DFT results

Formula  Case  Theory  Remark  Coating-induced spin moment change of the ferromagnetic slab [μB per molecule]
Co(0001) (clean surface)  ordered monolayer of the amine C8H19N (R-NH2 → RNH2*, R = octyl), 3.81 × 10¹⁴ molecules/cm², 1 per cell  r²SCAN+rVV10 on rev-vdW-DF2 geometries  not checked against measurements; uncertain by about 0.2 μB  -0.1